Simulation summary

Formula  Space group  Case  Functional  Result
PtCoO2 delafossite  -  +2.4% biaxial strain in the (0001) plane, other dimensions held  r²SCAN  average nearest-neighbor distance 1.944 Å; minimum first-shell distance around Co 1.922 Å; largest Co–ligand distance in the first coordination shell 1.922 Å
Hf3TiC2N2  P4/mmm  -  r²SCAN+SOC  E_f -1.54 eV atom⁻¹
ZrGe  P63/mmc  -  rSCAN  cell volume per atom 20.2 Å³ per atom
Pt-Ni-Co-Al compound PtNiCoAl3  P4mm  -  MACE-MPA-0 (machine-learned potential)  cell volume per atom 12.7 Å³ per atom